First-principles data

Task: estimate the transition-state theory on r2SCAN+rVV10 result for the etch step (*Si)2(*SiCl)Si• + C2F6(g) → (*Si)2(*SiCl)SiF + CF3(CF2)(g) (the dangling bond taking F from C2F6) on Si(100)(2×1)-Cl, one Cl atop each dimer atom (surface area of 1.18 nm² per cell) (remark: this method missed its lab check on barriers; semilocal DFT tends to lower or remove radicals' barriers).
Answer: log10 of the pseudo-first-order rate constant in s⁻¹ per free site, from the gas at 1 Torr and 25 °C -10.7, log10 of the pseudo-first-order rate constant in s⁻¹ per free site, from the gas at 1 Torr and 250 °C -5.1, log10 of the pseudo-first-order rate constant in s⁻¹ per free site, from the gas at 1 Torr and 600 °C -1.8, log10(k/s⁻¹) from the adsorbed state at 25 °C -3.1, log10(k/s⁻¹) from the adsorbed state at 250 °C 3.8 and log10(k/s⁻¹) from the adsorbed state at 600 °C 7.6

Q: What does transition-state theory on rev-vdW-DF2//r2SCAN+rVV10 give for the reaction O-H* + SiCl4 → O-SiCl3* + HCl (first ligand exchange) on amorphous SiO2 with 4.1×10¹⁴ OH/cm² (A = 1.45 nm² per surface cell) (remark: r2SCAN+rVV10 missed its lab check on barriers; one patch of a glass that a learned potential made)?
A: The lg(r/s⁻¹) per free surface site, gas → TS, 1 Torr, 100 °C is -8.0, the lg(r/s⁻¹) per free surface site, gas → TS, 1 Torr, 200 °C is -6.2, the lg(r/s⁻¹) per free surface site, gas → TS, 1 Torr, 300 °C is -5.1, the lg(r/s⁻¹) per free surface site, gas → TS, 1 Torr, 400 °C is -4.3, the log10(k/s⁻¹) from the adsorbed state at 100 °C is -3.9 and the log10(k/s⁻¹) from the adsorbed state at 200 °C is -0.8.